Calculated properties

With HSE06 on r²SCAN geometries, we obtain for an O atom (bonded to 2 In and 2 Zn; 2.65 Å from the defect) at interstitial H (charge +1; as a hydroxyl; nearest metals Ga at 2.4 Å, Zn at 2.5 Å, Zn at 2.7 Å, Zn at 2.8 Å and Ga at 2.9 Å) in amorphous InGaZnO$_4$ (remark: such values missed their lab check; a learned potential made the glass; includes a lasting rearrangement of the glass; the sign means little, as η is near 1) a quadrupole coupling C_Q of ¹⁷O of -2.86 MHz. Calculations on an O atom (bonded to 4 Zn at 1.95 to 2.03 Å) in amorphous In-Zn oxide (In:Zn = 1:2) (defect-free, quenched sample 2) with r²SCAN with semicore states (remark: such values missed their lab check; a learned potential made the glass) yield a quadrupole coupling C_Q of ¹⁷O of 2.37 MHz. With r2SCAN, we obtain for an O atom (bonded to 2 In and 1 Ga; to 1 In, 1 Ga and 2 Zn without the defect; 3.30 Å from the defect) at an O vacancy (charge 0; the missing O was bonded to 1 In, 1 Ga and 2 Zn; nearest metals Ga at 1.5 Å, In at 2.0 Å, Zn at 2.1 Å, Zn at 2.8 Å and Zn at 2.9 Å) in amorphous In-Ga-Zn-O (In:Ga:Zn = 5:1:6) (remark: such values missed their lab check; a learned potential made the glass) a quadrupole coupling C_Q of ¹⁷O of 5.85 MHz and a field-gradient asymmetry η of 0.16. With r2SCAN, we obtain for an O atom (bonded to 3 In and 1 Zn; 2.73 Å from the defect) at an O vacancy holding one H (charge +1; as H on metal; the missing O was bonded to 3 In and 1 Zn; nearest metals Zn at 1.8 Å, In at 2.1 Å, In at 2.3 Å, In at 2.6 Å and In at 3.4 Å) in amorphous In-Zn oxide (In:Zn = 2:1) (remark: such values missed their lab check; a learned potential made the glass) a quadrupole coupling C_Q of ¹⁷O of -1.52 MHz and a field-gradient asymmetry η of 0.16.